We ran ωB97M-V/SMD//B3LYP-D4 on In-O bond breaking by F⁻(aq) in In2O3 modeled as an InF2(H2O)-OIn(OH)2(H2O) cluster (3 further explicit waters, etchant at 1 mol/L, a path on which the metal first binds the new group) (remark: this method missed its lab check; the change with temperature is unreliable; the metal has fewer neighbors than in many solids, so may react far more easily than its film; the metal may hold too few waters; ωB97M-V's barriers on metals are below measured ones; forms with a further bridge, which can be much lower, were left out) and found that its effective activation Gibbs energy at 80 °C (maximum rise above the lowest preceding minimum, reactants included) is 54.2 kJ/mol and its log10 of the Eyring rate constant per bond (s⁻¹) at 80 °C and 1 M etchant is 4.8.
We ran ωB97M-V/SMD//B3LYP-D4 on the aqueous oxidation of the Ge-Sn bond of GeF3-SnH3 (a cluster model of GeSn) by H2O2 (3 further explicit waters, etchant at 1 mol/L, multistep oxidation) (remark: this method missed its lab check; the change with temperature is unreliable) and found that its free energy of activation ΔG_act (80 °C, max. rise from reactants or any prior minimum, even off-path) is 105.2 kJ/mol and its log10 of the Eyring rate constant per bond (s⁻¹) at 80 °C and 1 M etchant is -2.7.